Calculations on the recoil ejection of SiCl from the surface of initially bare Si(100), with buckled dimers (p(2×2)), then modified (added HCl: 3.4 per nm²) (kick along the outward normal to the group SiCl as a whole, which has 3 Si-Si bonds to the surface and whose Si lies 1.95 Å below the highest atom, 1.18 nm² cell at 0 K, one trajectory after a recoil of 10.13 eV) with r2SCAN molecular dynamics yield a maximum restoring force on SiCl of 4.95 eV/Å, a Δz(SiCl) at peak force of 1.18 Å, an angle between the SiCl velocity and the surface normal at the moment of escape of 24 °, a lateral KE of the ejected SiCl as it comes clear of 0.14 eV, a kinetic energy of SiCl in its center-of-mass frame as it clears the surface of 0.34 eV and a substrate kinetic energy as SiCl escapes from the surface of 1.16 eV.